Computed values

At the HISS level, V_O + H near the interface of a-SiO2 on a-InGaZnO4 (model 2) (distance from interface 1 into the amorphous InGaZnO4: 3.2 Å) (remark: one site in one model; the defect moves or rebonds away from this site; includes a wider rearrangement of the stack; not checked against measurements) shows a binding energy of H relative to a free H atom (positive if bound), charge state +1 before and after binding of 4.05 eV.
According to rev-vdW-DF2, the reaction Rh(MeCp)(chd)* → Rh(cyclo[C(CH2)CHCHCHCH])(chd)* + H* on Rh(211) precovered with 1.7 (MeCp) per nm² (1.78 nm² cell, chd: 1,3-cyclohexadiene) (remark: this method missed its lab check on clean surfaces' barriers; the layer has a lower arrangement that the search missed) has a saddle-point energy with respect to the gaseous reactant of -1.98 eV and a transition-state energy relative to that on the clean surface, both referenced to the gas phase of 0.71 eV.
At the transition-state theory on HSE06-D3(BJ)//r2SCAN+rVV10 level, the reaction O-SiH(NMe2)2* + H2O → O-SiH(NMe2)(OH)* + HNMe2 (co-reactant's ligand exchange; following O-H* + SiH(NMe2)3 → O-SiH(NMe2)2* + HNMe2; the grafted Si is bonded to one O of the surface) on hydroxylated m-HfO2(-111) (2.3 terminal OH nm⁻², 2.3 bridging OH nm⁻²) (slab area 1.31 nm² per cell) (remark: r2SCAN+rVV10 missed its lab check on barriers; a higher saddle may lie on the way; the barrier may be largely the molecule's release from another site) shows a log10(r/s⁻¹) per free site from the gas at 1 Torr and 300 °C of 3.4, a log10(r/s⁻¹) per free site from the gas at 1 Torr and 400 °C of 3.0, a log10 of the rate constant (s⁻¹) for reaction from the adsorbed state at 100 °C of -0.6, a log10 of the rate constant (s⁻¹) for reaction from the adsorbed state at 200 °C of 2.1, a log10 of the rate constant (s⁻¹) for reaction from the adsorbed state at 300 °C of 3.8 and a log10 of the rate constant (s⁻¹) for reaction from the adsorbed state at 400 °C of 5.0.
According to HSE06, a hydrogen–nitrogen defect pair (H_i–N_B) in h-BN (P6_3/mmc, no. 194) (at the measured lattice, charge -2, spin 1/2, about C1 symmetry, nucleus: N with 3 B at 1.43 to 1.47 Å, 3.06 Å from the atom with the most spin) has an isotropic part of the nitrogen-14 hyperfine tensor of 5.09 MHz, a nitrogen-14 anisotropic hyperfine parameter (A∥ − a)/2 of 0.84 MHz, a spin-up minus spin-down electron count in the atom's Voronoi cell of 0.011 electrons, a s-orbital spin population in the atom's PAW sphere of 0.002 electrons and a PAW-sphere p spin population of the atom of 0.007 electrons.
According to rev-vdW-DF2//r2SCAN+rVV10, the ligand transfer F* + Sn(acac)2 → acac* + SnF(acac), which hands acac to a top Al atom (originally bonded to 2 O and 2 F) on amorphous Al2O3 surface with an F coverage of 7.2 nm⁻² (1.11 nm^2 surface supercell) (remark: r2SCAN+rVV10 missed its lab check on barriers; a higher saddle may lie on the way; one patch of a glass that a learned potential made; the surface is metastable, as it has a lower form) has a reverse reaction barrier with an intermediate as the initial state of 0.75 eV.
At the r2SCAN level, an O atom (bonded to 2 Ga and 2 Zn; 2.96 Å from the defect) at interstitial H (charge +1; as a hydroxyl; nearest metals Zn at 2.3 Å, Zn at 2.4 Å, Zn at 2.5 Å, Zn at 2.6 Å and In at 2.8 Å) in amorphous In-Ga-Zn oxide (In:Ga:Zn = 1:3:6) (remark: such values missed their lab check; a learned potential made the glass; includes a lasting rearrangement of the glass) shows a ¹⁷O quadrupole coupling constant (C_Q) of -2.21 MHz and a quadrupolar asymmetry parameter η_Q of 0.54.
At the HSE06-D3(BJ)//r2SCAN+rVV10 level, the etch step (*Ge)(*GeH)GeBr2 + Br(g) → (*GeH)GeBr3 + *Ge• (Br• breaking the Ge-Ge back bond; once the site has reacted with 1 HBr) on H-terminated Ge(110) with one H per top-layer Ge atom (1.36 nm^2 surface supercell) (remark: not checked against measurements; without the halogen atom's spin-orbit coupling) shows a ΔE_rxn (separated reactants → product) of -2.28 eV.
According to r2SCAN, Y/Mo co-doped tetragonal ZrO2 (P42/nmc) with 6.25% Y and 3.12% Mo on the cation sites (σ = 0, single SQS configuration, Zr29Y2MoO64) (remark: not checked against measurements) has an average ion-clamped dielectric constant ε_∞ of 5.06.
At the HSE06 level, interstitial H in amorphous In-Ti oxide (In:Ti = 5:1) (mean over samples) (remark: a learned potential made the glass; the activation energy is too high, to judge by measurements on In-Ga-Zn oxides) shows a minimax barrier for long-range diffusion starting at the lowest-energy site, charge state +1 of 1.37 eV.
According to LAK on r2SCAN geometries, an O atom (bonded to 1 In and 2 Zn; 3.77 Å from the defect) at two interstitial H from a split H2 (charge 0; as one H on metal and a hydroxyl; the metals nearest to either H are Zn at 1.7 Å, In at 2.1 Å, Zn at 2.5 Å, Zn at 2.5 Å and In at 2.7 Å) in amorphous InGaZnO4 quenched at 270 K/ps (remark: such values missed their lab check; a learned potential made the glass) has a ¹⁷O quadrupole coupling constant (C_Q) of -2.97 MHz.
At the LAK on r2SCAN geometries level, BP (F-43m) with a substitutional sulfur concentration of 1.3×10²¹ cm⁻³ (3.12% of the phosphorus sublattice) (periodic charge-neutral doping, pristine r2SCAN lattice constants, SOC not included) (remark: not checked against measurements) shows a ratio of doped to pristine band group velocity at the Fermi level, with supercell folding corrected for of 0.95, a Bloch character of the unfolded band at the Fermi energy of 89 %, a fraction of the band's weight on sulfur at the Fermi surface of 5.7 % and a pre-doping band weight on the replaced atom at E_F of 2.0 %.
According to transition-state theory on ωB97M-V//r2SCAN+rVV10 with a CCSD(T) cluster correction, the etch step H(g) → H (on its neighbour C), with the surface's C-C parted (the first reaction of H• near the C-C back bond of (*C)2(*CH)CH) on mono-H diamond(100)-(2×1), one H per dimer atom (1.01 nm^2 surface supercell) (remark: this method missed its lab check on barriers; another bond may react more easily; semilocal DFT tends to lower or remove radicals' barriers) has a log10(rate/s⁻¹) per free site, from the gas at 1 Torr and 25 °C of -25.1, a log10(rate/s⁻¹) per free site, from the gas at 1 Torr and 250 °C of -12.3 and a log10(rate/s⁻¹) per free site, from the gas at 1 Torr and 600 °C of -5.5.